Within r²SCAN molecular dynamics, the recoil ejection of Br from the surface of initially clean Mo(110) surface with Br at a coverage of 10.7 × 10¹⁴ cm⁻² (T = 0 K, cell area A = 0.84 nm², outward recoil ⊥ surface, outermost Br bound to 1 surface Mo) (remark: not checked against measurements) is found to have an outward kinetic energy left to the Br once it has escaped (estimated after a recoil of 3.793 eV) of 1.35 eV.